Computed values

Formula  Symmetry  Case  Method  Remark  Result
InAlO3 (indium aluminum oxide)  R-3c, No. 167  -  GGA-PBEsol  -  formation energy -2.33 eV per atom
intermetallic Li2Y  Fd-3m, No. 227  neutral O interstitial defect, 24-atom supercell, Y-rich conditions  GGA-PBE  doubtful: it includes the strain energy of another functional's geometry  formation energy -5.46 eV
ordered Cs0.6K0.4Cl  P4/mmm, No. 123  (110) slab, 5.7-Å-thick slab  PET-OMat-S (machine-learned potential)  -  surface energy 0.13 J/m²
MoGeSi  I4mm  (110) surface, 11.6 Å film  GGA-PBE  -  density of states within about 0.2 eV of the Fermi level 0.556 states/eV per atom